Calculated properties

Hf2Ni2Au [P4/mbm] (-2% biaxial strain in the (100) plane) was studied in hybrid DFT (HSE06), where its calculated band gap equals 0.0 eV.

Within HISS, orthorhombic LaY2O4 [Cmcm] (-1.5% biaxial strain in the (001) plane) is found to have a calculated band gap of 0.0 eV.

LaPdCuLi [R3m] was studied in DFT (PBEsol), where its calculated band gap equals 0.0 eV.

Within hybrid DFT (HSE06), pyrochlore In2Si2O7 is found to have a calculated band gap of 3.8 eV.